{"compound": "AlRu4Ta2Ti", "space_group": "P4/mmm", "system": "(1 1 0) facet, 4.4-Å-thick slab", "method": "DFT (PBEsol)", "calculated bandgap [eV]": 0.00}
{"compound": "In2Al3As4Bi", "space_group": "I-4m2", "method": "HSE06 hybrid DFT", "calculated bandgap [eV]": 0.90}
{"compound": "SnGeTe2", "space_group": "Cm", "system": "(0 1 0) facet, 6.4-Å-thick slab", "method": "r2SCAN meta-GGA", "calculated bandgap [eV]": 0.71}
{"compound": "AlIn5AsP3Sb2", "space_group": "Pm", "method": "MN15", "calculated bandgap [eV]": 1.43}
{"compound": "Mg3CaF8", "space_group": "Pm-3m", "method": "HSE06 hybrid DFT", "calculated bandgap [eV]": 8.48}
{"compound": "MgYCuP2", "space_group": "P3m1", "system": "(11-20) surface, 8.0 Å film", "method": "HSE06 hybrid DFT", "calculated bandgap [eV]": 1.37}
{"compound": "TaNbPt4", "space_group": "Cmmm", "method": "r²SCAN+SOC", "calculated bandgap [eV]": 0.00}
{"compound": "Rh2BaGeP", "space_group": "I4mm", "system": "(1 0 0) facet, 4.0-Å-thick slab", "method": "HSE06 hybrid DFT", "calculated bandgap [eV]": 0.00}